ScGaAl2O6 (R3, #146) by DFT (PBEsol) => lattice parameter along the a axis 4.979 Å, lattice parameter c 13.24 Å
AgAl5 (C2/m, #12) by PET-MAD-S 1.6 (machine-learned potential) => enthalpy of formation 0.00 eV atom⁻¹
Y3Pd4 (R-3, #148), Au substitutional on Pd (site 2 of 3), 1 in every 16 substituted by rev-vdW-DF2 (remark: doubtful: it includes the strain energy of another functional's geometry) => substitutional energy 0.12 eV
GaAl2P2As (010) (Imm2, #44), film 5.9 angstroms in thickness by r²SCAN+D3(BJ) => calculated bandgap energy 0.65 eV